DFT results

## amorphous InGaZnO4, O atom (bonded to 1 In, 1 Ga and 1 Zn; 1.76 Å from the defect) at interstitial H (charge +1; as a hydroxyl; nearest metals Zn at 2.3 Å, Ga at 2.5 Å, Zn at 2.6 Å, Ga at 2.7 Å and Zn at 3.4 Å)
LAK on r2SCAN geometries results
remark: such values missed their lab check; a learned potential made the glass
quadrupole coupling C_Q of ¹⁷O: 3.65 MHz

## Cl occupying the oxygen site in amorphous 2:1:2 In-Ga-Zn oxide, nearest neighbors of the original O atom: Ga (1.94 Å), Zn (1.98 Å), Zn (1.99 Å), In (2.22 Å)
HISS results
remark: a learned potential made the glass; not checked against measurements; one site in one model; includes a lasting rearrangement of the glass
transition level below conduction band (+1/-1): -0.64 eV

## Gd-doped wurtzite GaN with Gd on 16.7% of cation sites, (0001) thin film under 0% biaxial strain, one quasirandom Ga$_{40}$Gd$_8$N$_{48}$ supercell, monodomain state
DFT (PBEsol) results
remark: the same calculation in r2SCAN+rVV10 missed its lab check
piezoelectric constant d33,f of a clamped film (along its normal): 4.43 pm/V

## amorphous SiO$_2$ with 4.1 OH/nm², reaction (O)2Hf(NEtMe)2* + H2O → (O)2Hf(NEtMe)(OH)* + HNEtMe (co-reactant's ligand exchange; following O-H* + Hf(NEtMe)4 → O-Hf(NEtMe)3* + HNEtMe and then O-H* + O-Hf(NEtMe)3* → (O)2Hf(NEtMe)2* + HNEtMe; the grafted Hf is bonded to two O of the surface), lateral cell area of 1.45 nm²
rev-vdW-DF2//r2SCAN+rVV10 results
remark: not checked against measurements; one patch of a glass that a learned potential made; the reference surface relaxed to a lower form
adsorption energy before reaction (negative if bound): -0.74 eV
reaction energy (from the separated reactants to the separated products): -0.24 eV
reaction energy (from the separated reactants to the separated products, at the best site found): -0.42 eV
reaction energy (from the separated reactants to the adsorbed products, before desorption): -1.26 eV
desorption energy of the gaseous product: 1.01 eV

## hydroxylated α-Al$_2$O$_3$(0001) slab carrying 15.3 bridging OH groups per square nanometer of surface, C atom (in C9H21O3Ti; bonded to H, O and 2 C; one of 3 alike) of the adsorbed product of the step O-H* + Ti(OiPr)4 → O-Ti(OiPr)3* + iPrOH, surface coverage 0.73 nm⁻²
HSE06 ΔSCF on r2SCAN+rVV10 geometries results
remark: not checked against measurements; the product may have lower forms
core-level C 1s binding-energy shift (relative to C bonded to H, O and 2 C in gaseous Ti(OiPr)4): -1.61 eV

## cleavage of the Si–C bond in SiF$_3$-CH$_3$, a molecular model of low-k organosilicate glass, by the F⁻ ion in water, no further explicit waters, etchant at 1 mol/L, associative path
r2SCAN-D4/SMD//B3LYP-D4 results
remark: this method missed its lab check; no saddle was found, so a constrained structure stands in for it; with so few waters the separated reactants lie too high, so the etchant seems too reactive
Gibbs energy of the second transition state relative to the separated reactants (Si-C breaks, 25 °C): 153.9 kJ/mol

## (10$\bar{1}$0)-oriented wurtzite ZnO with H adsorbed on its bare surface to an areal density of 4.5 nm⁻², A = 1.34 nm² per surface cell
r2SCAN+rVV10 results
remark: from a provisional projection
mean ICOHP of the intact back bonds to Zn before the modification (surface O bonded to 1 H of the added atoms): -2.56 eV
mean ICOHP of the intact back bonds to Zn after the modification (surface O bonded to 1 H of the added atoms): -1.57 eV

## amorphous HfO$_2$ with 6.7 OH groups/nm², surface Hf atom (bonded to 6 O, and to 2 O of the adsorbate; 3.1 Å below the adsorbate-free surface's top heavy atom) beside reacted tBuCOOH (split into C5H9O2 (on Hf) and H (on O)), surface coverage 0.84 nm⁻²
r2SCAN+rVV10 results
remark: one small patch, and a learned potential made the glass; other products may be lower
shortest bond length Hf-O: 2.06 Å
longest bond length Hf-O: 2.35 Å
shortest bond length Hf-O (to the adsorbate): 2.26 Å
longest bond length Hf-O (to the adsorbate): 2.41 Å

## Ga_Al defect near the interface between amorphous Al$_2$O$_3$ and the amorphous InGaZnO$_4$ beneath it, 5.1 Å from interface 1 in a-Al$_2$O$_3$, coordinated by 5 O
TASK results
remark: one site in one model; shallow levels aren't counted
stable charge across the gap of amorphous InGaZnO4: 0.00 e

## polar orthorhombic ZrO$_2$ (S.G. 29, Pca21), 3.12% O site vacancies, uncompensated, stress-free Zr$_{32}$O$_{62}$ cell, monodomain, 1 = long axis, 3 = polarization direction with fluorite as the nonpolar reference
DFT (PBEsol) results
remark: not checked against measurements
piezoelectric constant d33: -4.5 pm/V
piezoelectric constant d31: -1.3 pm/V
piezoelectric constant d32: -2.8 pm/V
piezoelectric constant d15: -2.7 pm/V
piezoelectric constant d24: 9.4 pm/V
piezoelectric constant d33,f of a clamped film (along c): -5.91 pm/V

## zinc-blende SiC, B on the C site, 3C polytype, charge 0, spin 1/2, about C1 symmetry, nucleus: Si with 3 C at 1.87 to 1.88 Å and 1 B at 2.02 Å, 2.02 Å from the atom with the most spin
DD-PBE0 on HSE06 geometries results
remark: the isotropic part lacks core polarization
isotropic ²⁹Si hyperfine coupling a: -41.2 MHz
axial ²⁹Si hyperfine coupling b (A∥ = a + 2b): -24.5 MHz

## non-crystalline In–Ga–Zn oxide with [In]:[Ga]:[Zn] = 2:2:1, O atom (bonded to 1 In, 2 Ga and 1 Zn at 1.93 to 2.18 Å), non-defective cell, melt-quench realization 3
LAK on r2SCAN geometries results
remark: such values missed their lab check; a learned potential made the glass
quadrupole coupling C_Q of ¹⁷O: 2.96 MHz

## amorphous In-Zn oxide (In:Zn = 1:2), Zn atom (neighbours O at 1.92, 1.96 and 2.06 Å; H at 1.63 Å; nearest metal Zn at 2.91 Å; 1.63 Å from the defect) at interstitial H (charge -1; as H on metal; nearest metals Zn at 1.6 Å, Zn at 1.8 Å, Zn at 2.3 Å, Zn at 3.1 Å and In at 3.3 Å)
r2SCAN ΔSCF results
remark: not checked against measurements; a learned potential made the glass; usually not the lowest form at this charge; includes a lasting rearrangement of the glass; without the cell's charged background, about 0.2 eV higher per unit of positive charge
core-level Zn 2p binding-energy shift (relative to its element's mean in the defect-free film): -0.04 eV

## gas-phase dissociation ReO2(OMe) → ReO(OMe) + O
CCSD(T)//ωB97X-D3(BJ) results
remark: not checked against measurements; some of this molecule's thresholds have a large triples correction
bond dissociation energy at 0 K: 7.00 eV

## Si-I, B interstitial, charge state -1, C1 symmetry, close to Cs
r2SCAN meta-GGA results
mean distance from B to 2 Si neighbours (for the defect's B, 64-site cell, one k-point): 1.964 Å
net spin moment: 0 μB

## Co2 cluster on Mo(110), best structure from the search, no reaction with the substrate
r2SCAN+rVV10 results
remark: this method missed its lab check; its magnetic state differs between methods
binding energy per atom against isolated adatoms (positive if bound): 0.13 eV
energy to detach one atom as an isolated adatom: 0.27 eV
binding energy per atom against free atoms (positive if bound): 4.37 eV

## bare Ru(0001), (tert-butylimido)tris(dimethylamido)tantalum adsorbed on a full inhibitor layer of (dimethylamino)trimethylsilane (bound by SiMe3(NMe2) → SiC5H14N* + ½ H2; 1.9 per nm²), less one molecule per cell,, 1.57 nm² cell
transition-state theory on rev-vdW-DF2//r2SCAN+rVV10 results
remark: not checked against measurements; with estimated vibrations
Arrhenius activation energy of molecular desorption (250 °C): 1.83 eV
log10 of the rate constant of molecular desorption in s⁻¹ (150 °C): 1.8
log10 of the rate constant of molecular desorption in s⁻¹ (250 °C): 6.0
log10 of the rate constant of molecular desorption in s⁻¹ (350 °C): 8.8

## GaMe3 adsorbed on chlorinated rutile TiO2(110), with 2.6 terminal Cl and 2.6 bridging Cl per nm², non-dissociative adsorption, θ = 0.87 nm⁻²
HSE06-D3//r2SCAN+rVV10 results
remark: not checked against measurements; depends on the slab's thickness; at best metastable, as a reacted form is lower in r2SCAN+rVV10
adsorption energy (negative if bound): -1.02 eV

## bare Cu(111), N atom (bonded to H, N and C, and to Cu of the surface) of intact adsorbed MeNHNH2, coverage 1.14 per nm²
RPBE ΔSCF on r2SCAN+rVV10 geometries results
remark: not checked against measurements
core-level N 1s binding-energy shift (relative to N bonded to H, N and C in gaseous MeNHNH2, after adding the adsorbate-free surface's work function): -0.15 eV

## gas-phase dissociative ionization e⁻ + BMe2(OEt) → BMe2⁺ + OEt + 2 e⁻
ωB97M-V//ωB97X-D3(BJ) results
remark: not checked against measurements; a structure keeps a stray imaginary mode
thermochemical threshold energy at 0 K: 11.70 eV

## BF$_3$(ads) → BF$_2$(ads) + F(ads) on the W(110) surface
r2SCAN+rVV10//rev-vdW-DF2 results
remark: not checked against measurements
reaction energy (each species adsorbed separately): 0.21 eV

## Ga dangling bond (two As and one O neighbours) near the interface of Al$_2$O$_3$ on Ga-terminated GaAs(001), 0.5 Å from interface 2 on the GaAs side, bottom cation-terminated GaAs(001) surface in contact with Al$_2$O$_3$
HSE06 hybrid DFT results
remark: one site in one model
net spin moment (charge state -1): 0.00 μB
length of the Ga atom's shortest bond, to O (charge state -1): 2.077 Å
intrinsic atomic orbital (IAO) charge of the Ga atom (charge state -1): 0.08 e

## BeO [P6$_3$mc, hexagonal], inversion domain boundary of the type IDB* on (10-10), in-plane biaxial strain of −2% (negative = compressive), periodic array with 30 Å spacing
r2SCAN meta-GGA results
remark: not checked against measurements
calculated band gap narrowing: 0.054 eV
valence band edge relative to the perfect crystal's: 0.038 eV
conduction band edge relative to the perfect crystal's: -0.016 eV

## non-crystalline In–Ga–Zn oxide with [In]:[Ga]:[Zn] = 1:4:1, O atom (bonded to 2 Ga and 1 Zn; 2.73 Å from the defect) at interstitial H (charge -1; as H on metal; nearest metals Ga at 1.5 Å, Zn at 1.7 Å, Ga at 2.9 Å, Ga at 3.3 Å and Ga at 3.4 Å)
r2SCAN meta-GGA results
remark: such values missed their lab check; a learned potential made the glass; usually not the lowest form at this charge
quadrupole coupling C_Q of ¹⁷O: 4.91 MHz
field-gradient asymmetry η: 0.12